Simulation summary

silicon (100) surface (2×1) whose dimers each carry one hydrogen atom and one NH2 group, with all the groups on the same side of the row, surface Si atom (bonded to 2 Si, and to O and Ru of the adsorbate; 2.4 Å below the adsorbate-free surface's top heavy atom) beside reacted RuO4 (split into ORu (on Si) and 3 × O (on Si)), coverage 0.85 per nm² by PBEsol ΔSCF on r²SCAN+rVV10 geometries (remark: its lab check passed, but had no case like this; other products may be lower) => core-level Si 2p3/2 binding energy (from the vacuum level of the adsorbate-free surface, calibrated to one measured line) 104.09 eV, core-level Si 2p3/2 binding-energy shift (relative to the substrate's own line) 0.71 eV